| Compound | Symmetry | System | Method | Remark | Formation enthalpy [eV] |
|---|---|---|---|---|---|
| tetragonal Co4AgSe8 | I-4m2, #119 | neutral V_{Se} (3-fold site), 26-atom supercell, elemental reference states | DFT-HSE06 | doubtful: it includes the strain energy of another functional's geometry | 1.5 |
| tetragonal NbMo5Pt2 | P-4m2, #115 | neutral V_{Mo} (site 1 of 2), 32-atom supercell, elemental reference states | MACE-MPA-0 (machine-learned potential) | - | 1.8 |
| hexagonal V4ZnC2S | P-6m2, #187 | neutral C_{S}, 32-atom supercell, elemental reference states | DFT-r2SCAN | - | 1.2 |
| monoclinic Sb4Te2Se | C2/m, #12 | neutral V_{Te} (site 1 of 2), 42-atom supercell, elemental reference states | rVV10 | - | 1.6 |
| monoclinic Al2S3 (aluminum sulfide) | C2/m, #12 | neutral Al_{S} (site 3 of 3), supercell size: 60 atoms, chemical potential limit: Al-rich | MACE-MPA-0+D3(BJ) (machine-learned potential) | - | 1.7 |
| Sc5ZrP6 | C2/m | neutral Sc-on-P antisite (site 2 of 2), 36-atom cell, from the pure elements | DFT (LDA) | doubtful: it includes the strain energy of another functional's geometry | 4.8 |
| Bi2Sb2S3Te3 | - | neutral Bi vacancy in a sheet, 20-atom cell, from the pure elements | r2SCAN+rVV10 | doubtful | 2.3 |
| Hf4VC5 | R-3m | neutral C vacancy (site 1 of 3), 30-atom cell, from the pure elements | DFT-PBEsol | - | 0.9 |
| orthorhombic ScPdP | Pnma, #62 | neutral Pd_{P}, 24-atom supercell, elemental reference states | DFT-HSE06 | doubtful: it includes the strain energy of another functional's geometry | 2.4 |
| orthorhombic SnSiGe2 | Amm2, #38 | neutral Ge_{Sn} (next to 4 Ge), 32-atom supercell, elemental reference states | DFT-PBEsol | - | 0.0 |
| orthorhombic Ta2Ir2AlSb | Fdd2, #43 | neutral V_{Al}, 24-atom supercell, elemental reference states | DFT-HSE06 | doubtful: it includes the strain energy of another functional's geometry | 5.8 |
| monoclinic Y6GaAs2Se3 | C2/m, #12 | neutral C_{i}, 36-atom supercell, elemental reference states | PET-OMat-S (machine-learned potential) | - | 1.3 |
| Y2MnNi4P3 | P-4m2 | neutral N interstitial, 40-atom cell, from the pure elements | DFT-PBEsol | - | 0.9 |
| orthorhombic RbPS3 | Immm, #71 | neutral V_{P}, 40-atom supercell, elemental reference states | DFT-r2SCAN | - | 2.3 |
| HfCo4Al3 | P4/mmm | neutral Co-on-Hf antisite, 32-atom cell, from the pure elements | DFT-r2SCAN | doubtful | 1.3 |
| trigonal HfTi2C2N | P3m1, #156 | neutral N_{C} (next to 6 Ti), 54-atom supercell, elemental reference states | rev-vdW-DF2 | doubtful: it includes the strain energy of another functional's geometry | -2.0 |